crystal  space group  case  theory  electronic density of states near the Fermi level (within about 0.4 eV) [states/eV per atom]
TiAgAl2  I-4m2, tetragonal  neutral Ag monovacancy (V_Ag), 36-atom simulation cell  r2SCAN+SOC  0.751
Ti3Nb2CN4  I4mm, tetragonal  neutral Nb monovacancy (V_Nb) (next to 4 C and 2 N), 50-atom simulation cell  r2SCAN+SOC  0.334
GeSi4C2  Cm, monoclinic  -  GFN1-xTB (tight binding)  0.179
Nb4MoCN4  P3m1, trigonal  neutral C monovacancy (V_C), 40-atom simulation cell  GGA-PBEsol  0.299